Within r²SCAN+rVV10, Pb substituting for Mo in TaMo2 (I4/mmm) (1 in 18) is found to have an average DOS within approximately ±0.4 eV of the Fermi level of 0.558 states/eV per atom.